DFT results

LaCu2AlO4 [C2/m], 10 GPa by revPBE+D3(BJ) -> V/N 12.8 Å³/atom
ilmenite-type LiTaO3 [R-3] by DFT-PBE -> static dielectric constant ε0 22.7 [expt.: LiTaO3 (LiNbO3 type, R3c): static permittivity = 47 (single crystal, at 1 kHz)]